Compound & Symmetry & Case & Theory & Remark & Result \\
\hline
SiBr4/Si(111):H, with each top-layer Si bonded to a single H & - & coverage 0.87 per nm², intact & r2SCAN+rVV10 & not checked against measurements & adsorption energy E_ads (negative = exothermic) -0.32 eV \\
the reaction Si2Cl6* → SiCl2SiCl3* + Cl* on Si-terminated CoSi2(111) precovered with 1.8 PF3 per nm² & - & 1.12 nm² cell & harmonic transition-state theory on RPBE//rev-vdW-DF2 & may be too fast, as any rise to the separated fragments isn't counted & log10 of the reactive sticking probability at 300 °C, assuming no blocking by the layer -20.4 \\
amorphous 4:1:1 indium-gallium-zinc oxide & - & In atom (bonded to 6 O; 2.64 Å from the defect) at interstitial H (charge +1; as a hydroxyl; nearest metals Zn at 2.5 Å, In at 2.6 Å, In at 2.6 Å, In at 3.3 Å and Zn at 3.4 Å) & r2SCAN & such values missed their lab check, which had only other elements; a learned potential made the glass & indium-115 quadrupolar coupling C_Q -235 MHz; electric field gradient asymmetry parameter 0.14 \\
hydrogenated amorphous silicon, with 10% H (modelled as H12Si108) & - & reaction Si-H + H2S → Si-SH + H2 of one molecule with one Si-H bond, at one 1.5 Å bond picked for a low product, with the attacked Si bonded to 1 H and 3 Si, and the leaving H to 1 Si & transition-state theory on r2SCAN+rVV10 & not checked against measurements; a learned potential made the glass; other bonds change too; some cells of the glass have a lower form; may be several orders of magnitude too high; no tunnelling or back reaction & reaction rate per bond at 25 °C in equilibrium with a gas reservoir at 1 bar (log10 of the value in s⁻¹) -19.6 \\
the aqueous cleavage of the Si-N bond of SiF3-NHSiH3 (a cluster model of silicon nitride) by acid hydrolysis with H3O⁺ & - & no further explicit waters, etchant at 1 mol/L, associative path & r2SCAN-D4/SMD//B3LYP-D4 & this method missed its lab check; the change with temperature is unreliable; with so few waters the barrier may be far off; ωB97M-V's Si-N barriers are far below those from measured etch rates & log10(k_Eyring/s⁻¹) per bond at 80 °C with 1 mol/L etchant -0.3; log10(k_Eyring/s⁻¹) per bond at 160 °C with 1 mol/L etchant 2.3 \\
4H-carborundum & - & N_C–O_C pair, on the hexagonal site of C and the hexagonal site of C, net spin 1 μB at charge +2 and 0 μB at charge +1, in a metastable form at charge +1 & HISS & the pair isn't bound at some charges & generalised configuration coordinate offset ΔQ between the +2 and +1 charge states 2.34 amu^½ Å; largest atomic displacement between the +2 and +1 charge states 0.26 Å \\
Al(C2H5)3 adsorbed on the mixed aluminum/scandium-terminated (111) face of Al3Sc already covered with 3.4 N(CH3)2 species per square nanometer & - & 1.16 nm² cell & RPBE//rev-vdW-DF2 & the same calculation in rev-vdW-DF2 missed its lab check on clean surfaces & E_ads (negative if bound) 0.34 eV \\
amorphous Al2O3 with 7.2 OH groups/nm² & - & N atom (bonded to 2 H and C, and to Al of the surface; donating an H bond to O) of intact adsorbed (3-aminopropyl)triethoxysilane, coverage 0.45 per nm² & r2SCAN+rVV10 & one small patch, and a learned potential made the glass; the surface is metastable, as it has a lower form & N–H bond length 1.02 Å; N–C bond length 1.48 Å; interatomic distance of the N-Al bond (adsorbate to substrate) 2.01 Å; d(H···O) of the donated H-bond 2.07 Å; height z (z = 0 at the top heavy atom of the adsorbate-free surface) 0.1 Å \\
bare GaN(10-10) surface & - & ordered monolayer of the thiol C4H10S (R-SH → RS* + H*, R = butyl, H* on a surface anion), 4.06 molecules per nm², 2 per cell & rev-vdW-DF2 & - & total number of gauche linkages in the tails 0 per cell; mean molecule–substrate bond count 1.5 per molecule; avg. bond length, adsorbate S to substrate Ga 2.43 Å \\
short-circuited IrAl(001)/Al0.67Sc0.33N(0001)/IrAl(001) capacitor with a wurtzite film and Ir-terminated electrodes & - & 8 cation planes thick, ordered alloy with zigzag chains of the rarer cation, CsCl-type IrAl strained to fit the film, abrupt single-domain model, polarized from bottom to top, with one N moved from the film's outermost layer into the electrode at the top interface, one per 83 Å², neutral cell & r2SCAN+rVV10 & not checked against measurements; the electrode is strained by up to 5.7% & energy change on moving that nitrogen atom into the electrode 4.16 eV; number of electrons accepted from the defect by the atoms of the bottom electrode itself, from Bader charge analysis -0.06; electrons transferred from defect to top-electrode atoms (Bader) -0.53; moved-N Bader charge -2.00 e; insertion depth of the moved N relative to the first metal plane of the electrode 1.39 Å \\
hydroxylated monoclinic HfO2(-111), with 2.3 terminal OH and 2.3 bridging OH per nm² & - & band of the Mo-Cl stretch of Cl bonded to Mo (mixed with the Hf-O stretch of O bonded to Hf and Mo; Hf-O stretch of OH bonded to two Hf; 2 modes per cell) at the reacting site after the step O-H* + MoO2Cl2 → O-MoO2Cl* + HCl, 1.3 nm² cell & PBEsol & the product may have lower forms & mean bond distance of the stretching bonds 2.262 Å \\
gaseous GeCl3SCH3 & - & - & ωB97X-D3(BJ) & - & permanent electric dipole moment (μ) 2.40 D \\
Y,V-codoped polar orthorhombic HfO2 (Pca2₁) with 6.25% Y and 6.25% V on the cation sites & - & stress-free, one quasi-random Hf28Y2V2O64 cell, single domain, axis 1 the long one and 3 along the polarization as counted from fluorite & LDA & not checked against measurements; functionals disagree widely & d33 -5.6 pm/V; d33,f of a substrate-clamped film along the c axis -7.33 pm/V \\
C interstitial in a monoclinic HfO2(010) stack sandwiched between TiN(001) electrodes, with 3.7 more O atoms per nm² & - & in the electrode's outer plane at interface 1, 9.4×10¹³ per cm² & r2SCAN & one site in one model & nearest-neighbour distance of the C atom (C–N) 1.330 Å; QTAIM atomic charge of C -0.67 e \\
ZnTe (F-43m) with Li on 6.25% of the Zn sites (1.1×10²¹ cm⁻³) & - & periodic array of neutral dopants, at the undoped r2SCAN+rVV10 lattice & r2SCAN & the same calculation in HSE06 missed its lab check & rigid-band optical mass change on switching on spin-orbit coupling (undoped host at the same hole concentration) 21 % \\
Al(C2H5)3 adsorbed on Al-terminated RuAl(100) precovered with 1.9 dmbd per nm² & - & 1.61 nm² cell, dmbd: 2,3-dimethylbutadiene & rev-vdW-DF2 & - & q_Bader(ads) -0.41 e; work function shift upon adsorption -0.05 eV; highest unscaled harmonic adsorbate frequency ω_max 3020 cm⁻¹ \\
amorphous 2:1:3 indium-gallium-zinc oxide & - & Zn atom (bonded to 4 O; 3.86 Å from the defect) at an O vacancy (charge +2; the missing O was bonded to 2 In and 2 Zn; nearest metals Zn at 1.8 Å, In at 2.6 Å, Zn at 2.6 Å, In at 2.7 Å and In at 3.4 Å) & HSE06 on r2SCAN geometries & such values missed their lab check; a learned potential made the glass; includes a lasting rearrangement of the glass & ⁶⁷Zn C_Q 23.2 MHz \\
W(110)/wz-Al0.67Sc0.33N(0001)/W(110) heterostructure under short-circuit conditions & - & 8 cation planes thick, ordered alloy with zigzag chains of the rarer cation, bcc W strained to fit the film, abrupt single-domain model, polarized from bottom to top, with one N moved from the film's outermost layer into the electrode at the bottom interface, one per 83 Å², neutral cell & PBEsol on r2SCAN+rVV10 geometries & not checked against measurements & energy change on moving that nitrogen atom into the electrode 1.69 eV \\
solid Hf(C15H28N3)(NMe2)3 (C15H28N3 has SMILES CN(C)C(=NC1CCCCC1)[N-]C1CCCCC1) & - & molecular crystal, space group P21/c, 4 formula units per primitive cell, hypothetical packing copied from the Ti analogue & rev-vdW-DF2 & this method missed its lab check on differences between like compounds; this functional's sublimation energies depend on the pseudopotentials & energy of sublimation in the static-lattice approximation 146.9 kJ/mol; sublimation enthalpy at 298 K, estimated as the static lattice energy magnitude minus 2RT 141.9 kJ/mol; E(unrelaxed isolated molecule) − E(crystal per molecule) 153.8 kJ/mol; ΔE_intra (crystal conformation → relaxed gas-phase conformation) -6.9 kJ/mol \\
Ga2O3 (amorphous) & - & O atom (bonded to 3 Ga; 2.32 Å from the defect) at an O vacancy with one H 2.4 Å away (charge -1; as H on metal; the missing O was bonded to 4 Ga; the metals nearest to the vacant site are Ga at 1.2 Å, Ga at 1.5 Å, Ga at 3.2 Å, Ga at 3.4 Å and Ga at 3.4 Å) & r2SCAN & such values missed their lab check; a learned potential made the glass; metals trap two of the electrons & ¹⁷O NMR quadrupolar coupling parameter C_Q 2.42 MHz; electric field gradient asymmetry parameter 0.44 \\
periclase (magnesium monoxide) & - & Li_Mg–N_O pair, charge +1, spin 1/2, about C1 symmetry, nucleus: O with 1 N at 1.44 Å, 1 Li at 1.92 Å and 3 Mg at 1.99 to 2.28 Å, 1.44 Å from the atom with the most spin & DD-PBE0 on HSE06 geometries & this charge is never the stable one & isotropic ¹⁷O HFCC -17.4 MHz; anisotropic ¹⁷O hyperfine coupling constant b (A∥ = a + 2b) -26.1 MHz; ¹⁷O quadrupole coupling constant -13.6 MHz; net unpaired spin inside the atomic Voronoi polyhedron 0.133 electrons \\
clean (001)-oriented C54 TiSi2 surface & - & N atom (bonded to 2 Si and 2 Ti of the surface) of reacted Co(CO)3(NO) (split into C3CoO3 (on Si and Ti), N (on Si and Ti) and O (on Si and Ti)), coverage 0.64 per nm² & r2SCAN ΔSCF on r2SCAN+rVV10 geometries & not checked against measurements; the thin slab distorts; the surface is metastable, as it has a lower form; other products may be lower & N 1s BE shift (adsorbate-free surface WF added, ref. N bound to O and Co in Co(CO)3(NO) gas) -7.93 eV; initial-state part of the N 1s shift (relative to N bonded to O and Co in gaseous Co(CO)3(NO), after adding the adsorbate-free surface's work function) -5.39 eV; final-state (screening) part of the N 1s shift (relative to N bonded to O and Co in gaseous Co(CO)3(NO), after adding the adsorbate-free surface's work function) -2.54 eV \\
zinc-blende GaP & F-43m & Te on P's site next to a vacancy of P, charge +1, spin 1/2, about C1 symmetry, nucleus: P with 4 Ga at 2.35 to 2.36 Å, 5.91 Å from the atom with the most spin & PBEsol on HSE06 geometries & this charge is never the stable one; the isotropic part lacks core polarization; in a test radical the isotropic part was over 25% off the all-electron value & isotropic hfcc a(³¹P) 99.1 MHz; ³¹P anisotropic hyperfine coupling constant b (A∥ = a + 2b) 9.48 MHz \\
BP (F-43m) with C on 3.12% of the B sites (1.3×10²¹ cm⁻³) & - & periodic array of neutral dopants, at the undoped r2SCAN lattice, no spin-orbit coupling & LAK on r2SCAN geometries & the same calculation in HSE06 missed its lab check & optical effective mass of the undoped host in the rigid-band approximation at the same electron concentration 0.416 m₀; unscreened intraband plasma energy ħω_p of the dopant-free host with the Fermi level rigidly shifted to the same electron density 2.11 eV \\
an adatom of N on free-standing monolayer 1T-ZrS2 & - & - & rev-vdW-DF2 & a further charge may be stable & favoured charge state q for E_F in the middle of the gap 0.00 e \\
lone Ta ad-atom on Al(100) & - & - & PBEsol & the same calculation in r2SCAN+rVV10 missed its lab check on metal adatoms; the adatom is metastable, as it's lower once it enters or rearranges the surface & E_b of the adatom relative to the free atom (negative = bound) -6.046 eV \\
the reaction SiH4* → SiH3* + H* on Si-terminated tetragonal MoSi2(112) precovered with 3.6 (Cp) per nm² & - & 1.65 nm² cell & harmonic transition-state theory on RPBE//rev-vdW-DF2 & the barrier may be too high, as the path starts above the reactants' lowest state; the layer rearranges into a higher form than its reference, and a lower one may exist; the search may have missed a lower arrangement of the layer; the reactant is unbound in this method, so this means little & log10(k_1/s⁻¹), forward step, T = 200 °C -3.6; log10(k_1/s⁻¹), forward step, T = 300 °C -1.0; log10(k_1/s⁻¹), forward step, T = 400 °C 0.8 \\
amorphous Ta2O5 with 4.7 OH per nm² & - & C atom (in C12H29N3Ta; bonded to 2 H, N and C; one of 4 alike) of the adsorbed product of the step O-H* + Ta(NtBu)(NEt2)3 → O-Ta(NtBu)(NEt2)2* + HNEt2, coverage 0.79 per nm² & r2SCAN ΔSCF on r2SCAN+rVV10 geometries & its lab check passed, but had no case like this; one small patch, and a learned potential made the glass; the surface is metastable, as it has a lower form; the product may have lower forms & C 1s core ionization energy (relative to the vacuum level of the surface with no adsorbate, calibrated using one experimental peak) 289.48 eV \\
Al3Y & P63/mmc & interstitial C next to a vacancy of Y & PBEsol + defect scattering theory & not checked against measurements; probably only metastable against splitting into two defects; another form has nearly the same energy & direction-averaged residual resistivity per atomic percent in the dilute limit 51.8 μΩ cm per at.% \\
Langmuir–Hinshelwood step H2* + Cl* → HCl* + H* on Cl-precovered (6.9 Cl per nm²) Ni/Si-terminated NiSi(111) & - & 1.16 nm² cell & harmonic transition-state theory on RPBE//rev-vdW-DF2 & the layer rearranges into a higher form than its reference, and a lower one may exist & lg(k_f/s⁻¹) at 200 °C, site-normalised, unit coverages -1.7; lg(k_f/s⁻¹) at 300 °C, site-normalised, unit coverages 0.3; lg(k_f/s⁻¹) at 400 °C, site-normalised, unit coverages 1.6; log10 of the site-normalized backward rate constant in s⁻¹ at unit coverages, 300 °C 5.8 \\
amorphous SiO2 with 4.1 OH per nm² & - & band of the C-C stretch of CH2 bonded to C and Si (mixed with the C-C stretch of CH3 bonded to C; rock of CH3 bonded to C; one mode per cell) at the reacting site before the step O-H* + O-Si(nPr)Cl2* → (O)2Si(nPr)Cl* + HCl (earlier: Si(nPr)Cl3 binds at O-H and loses Cl as HCl), 1.5 nm² cell & r2SCAN+rVV10 & one small patch, and a learned potential made the glass & mean bond distance of the stretching bonds 1.536 Å; longitudinal interatomic force constant (Cartesian IFC) of the bond 16.1 eV/Å²; contribution of the assigned motion to the band 37 % \\
GaN with dual cation substitution by Sr (8.33%) and Ge (8.33%) in the layered-hexagonal (h-BN-type) phase, layers held planar & - & stress-free, one quasi-random Ga40Sr4Ge4N48 cell & r2SCAN+rVV10 & - & volume per cation 23.30 Å^3; lattice constant ratio (c/a) 1.376 \\